{"compound": "MoOF2 on the (110) surface of molybdenum", "method": "RPBE//rev-vdW-DF2", "remark": "the same calculation in rev-vdW-DF2 missed its lab check on binding energies; some starts fell apart, so it may be short-lived", "ΔG of adsorption at 200 °C and a pressure of 10 Pa, harmonic adsorbate model [eV]": -1.66, "ΔG of adsorption at 300 °C and a pressure of 10 Pa, harmonic adsorbate model [eV]": -1.37, "ΔG of adsorption at 400 °C and a pressure of 10 Pa, harmonic adsorbate model [eV]": -1.08}
{"compound": "a-In-Zn-O (cation ratio In:Zn = 1:3)", "system": "In atom (neighbours O at 2.09, 2.10, 2.16, 2.17 and 2.18 Å; H at 2.03 Å; nearest metal Zn at 2.99 Å; 2.03 Å from the defect) at an O vacancy holding two H (charge +1; as two H on metals; the missing O was bonded to 2 In and 2 Zn; nearest metals Zn at 1.8 Å, Zn at 2.4 Å, In at 2.5 Å, In at 2.6 Å and Zn at 2.7 Å)", "method": "HSE06 on r2SCAN geometries", "remark": "a learned potential made the glass; the structure isn't a minimum in HSE06; this form is never the stable one in HSE06", "s-projected atomic spin population (PAW sphere) [electrons]": -0.005, "atomic p spin population (PAW sphere) [electrons]": 0.009, "spin-up minus spin-down d occupation in the atom's PAW sphere [electrons]": 0.019}